Simulation summary

La$_{2}$Y$_{2}$Si$_{3}$ in P-6m2, at 4.5 gigapascals | DFT (r2SCAN) | volume change: -7.398 %
ZrPdSi$_{2}$ in Pmn2$_{1}$, uniaxial strain ε = -1% along [001] | DFT-PBEsol | longest Si bond length in the first coordination shell: 2.909 Å | mean ε$_{trans}$: 0.280 %
Sr$_{2}$TiRuO$_{6}$ in I4/m, biaxial ε$_{∥}$ = -1.2%, (001) plane | DFT-PBE | lattice constant a: 5.494 Å | c-axis lattice parameter: 7.979 Å | density ρ: 5.794 g/cm^3 | nearest-neighbor distance averaged over all atoms: 2.091 Å | shortest center-to-vertex distance in the O coordination polyhedron: 1.942 Å | longest O bond length in the first coordination shell: 2.001 Å
Hf$_{3}$TiNb$_{2}$N$_{6}$ in C2/m, uniaxial strain ε = +1.5% along [001] | DFT-PBE | electronic DOS in a window of about ±0.4 eV centered on the Fermi energy: 0.371 states/eV per atom | strain energy: 2.591 meV/atom | uniaxial normal stress (compression negative): 5.044 GPa
HfNb$_{6}$N$_{7}$ in R-3m | DFT-PBEsol | density ρ: 9.327 g/cm^3 | nearest-neighbor distance averaged over all atoms: 2.193 Å | lattice constant a: 3.109 Å | c-axis lattice parameter: 53.22 Å | average nearest-neighbor distance at the 6-coordinate Hf site: 2.205 Å
CuPt-ordered GaSb$_{0.5}$As$_{0.5}$ in R3m | DFT-PBEsol | density ρ: 5.453 g/cm^3 | nearest-neighbor distance averaged over all atoms: 2.503 Å | lattice constant a: 4.166 Å | c-axis lattice parameter: 20.43 Å | average nearest-neighbor distance at the 4-coordinate Sb site: 2.603 Å
ordered InSe$_{0.5}$S$_{0.5}$, sheet | DFT-PBEsol (remark: doubtful) | valence band maximum below the vacuum level: 6.31 eV
SrPbZr2O6 in P4/mmm | DFT-PBE (remark: doubtful) | conduction-band effective mass: 0.83 m0
WSSe, sheet, -1% in-plane biaxial strain | DFT-PBEsol | calculated band gap E$_{g}$: 1.76 eV
La$_{2}$Au$_{2}$SnAs in P-6m2, biaxial ε$_{∥}$ = -2%, (0001) plane | DFT-PBE | lattice constant a: 4.577 Å | c-axis lattice parameter: 8.396 Å | density ρ: 9.433 g/cm^3 | nearest-neighbor distance averaged over all atoms: 2.877 Å | shortest center-to-vertex distance in the As coordination polyhedron: 2.643 Å | longest As bond length in the first coordination shell: 2.643 Å
NaLiBa$_{2}$P$_{2}$ in P-62m | DFT-PBEsol | hole eff. mass (directional harmonic avg.): 0.297 m0
MnAl$_{2}$O$_{4}$ spinel, biaxial ε$_{∥}$ = -0.8%, (001) plane | SevenNet-0 (machine-learned potential) | strain energy: 0.791 meV/atom | ⟨σ$_{∥}$⟩ (tension positive): -1.559 GPa
SbGa$_{3}$P$_{4}$ in R3m | DFT-PBEsol | electronic DOS in a window of about ±0.2 eV centered on the Fermi energy: 0.338 states/eV per atom
ordered BaSi$_{1.5}$Ge$_{0.5}$ in Imm2 | optB88-vdW | average volume per atom: 27.1 A^3/atom
anti-NiAs-type NbN, initial symmetry P63/mmc, configuration 2 | DFT-PBE | density ρ: 8.335 g/cm^3 | nearest-neighbor distance averaged over all atoms: 2.209 Å | lattice constant a: 2.976 Å | c-axis lattice parameter: 5.553 Å | shortest Nb–X distance (X any atom): 2.209 Å; vs experiment: a = 2.968, c = 5.535 Å (δ', anti-NiAs type, nominal formula, NbNx); NbN (phase not stated): density = 8.4 g/cm³ (298 K)
Ni$_{5}$Zn$_{2}$Al$_{3}$ in P4/mmm, biaxial ε$_{∥}$ = +1%, (100) plane | PET-OMAD-S (machine-learned potential) | average volume per atom: 11.7 A^3/atom
BN in P-6m2, under biaxial strain of +2% in the (0001) plane, other dimensions fixed | GFN1-xTB (tight binding) (remark: doubtful) | hole eff. mass (directional harmonic avg.): 1.926 m0
Na$_{2}$PtH$_{4}$ in I4/mmm, under biaxial strain of +3% in the (100) plane, other dimensions fixed | DFT-PBEsol | conduction-band effective mass: 0.53 m0
ZnAl$_{2}$O$_{4}$ spinel, biaxial ε$_{∥}$ = -2.4%, (001) plane | HSE06@PBE | calculated band gap E$_{g}$: 5.87 eV
RuNiSi in F-43m | DFT-PBEsol | lowest Γ-point phonon frequency excluding acoustic modes (imaginary reported as negative): 222.5 cm⁻¹
MgS2 in R-3m | DFT-PBE | average volume per atom: 21.0 A^3/atom
LaLuAl$_{2}$O$_{6}$ in I-42m | DFT-PBEsol (remark: doubtful: it includes the strain energy of another functional's geometry) | formation enthalpy: -3.41 eV/atom
TiSi2C3 in P3m1, at 15 GPa | DFT-PBEsol | lattice constant a: 2.735 Å | c-axis lattice parameter: 9.191 Å | density ρ: 3.907 g/cm^3 | nearest-neighbor distance averaged over all atoms: 1.807 Å | shortest center-to-vertex distance in the C coordination polyhedron: 1.526 Å | longest C bond length in the first coordination shell: 1.647 Å
In$_{2}$Al$_{2}$P$_{3}$As in R3m, lattice fixed to that of In$_{2}$Ga$_{2}$P$_{3}$As | hybrid DFT (HSE06) | calculated direct band gap: 1.675 eV